formula, case, functional, remark, result
6-atom indium cluster on the (110) surface of molybdenum, "lowest-energy structure found, unreacted with the surface", r2SCAN+rVV10, "this method missed its lab check; a larger cell may hold a lower, longer shape", "per-atom dissociation energy of the supported cluster into isolated adatoms 0.24 eV; E_detach (one atom to an isolated adatom) 0.31 eV; per-atom atomisation energy of the adsorbed cluster into gas-phase atoms, leaving the clean slab 3.58 eV; energy required to break up into separate 4- and 2-atom clusters on the surface 0.33 eV; energy required to break up into separate 3- and 3-atom clusters on the surface 0.45 eV"
"TiO₂/SiO₂ superlattice (rutile phase, (101) stacking)", "alternating 1 and 1 cation planes, zero stress, space group P21", DFT (PBEsol), not checked against measurements, "lowest zone-centre optical mode frequency (24-atom cell, LO–TO splitting neglected) 117 cm⁻¹; highest optic-mode wavenumber at the Brillouin-zone centre (cell of 24 atoms, LO–TO splitting omitted) 885 cm⁻¹"